Computed values

Task: estimate the rev-vdW-DF2//r2SCAN+rVV10 result for the removal of one surface atom as TiF4(g) on TiO2(001) (anatase, initially bare) after HF adsorption to a surface coverage of 3.1 per square nanometer (1.28 nm² surface cell) (remark: not checked against measurements; a rebuilt layer, which a real surface needn't reach; an upper bound; the starting surface has a lower form).
Answer: removal energy (at the easiest site found, with any ligands taken from the surface) 5.53 eV